First-principles data

| Crystal | Space group | Case | Theory | Calculated band gap [eV] |
|---|---|---|---|---|
| GaPd2CaSr | C2, no. 5 | (1+1) SL | DFT-HSE06 | 0.00 |